Q: What does DFT-HSE06 give for iron in an interstitial position in wurtzite gallium(III) nitride (charge +3, spin 5/2, about C3v symmetry, nucleus: Ga with 4 N at 1.93 to 1.99 Å, 3.87 Å from the atom with the most spin, mean of 3 alike) (remark: the isotropic part lacks core polarization)?
A: The isotropic ⁶⁹Ga hyperfine coupling a is -2.37 MHz and the axial ⁶⁹Ga hyperfine coupling b (A∥ = a + 2b) is 0.32 MHz.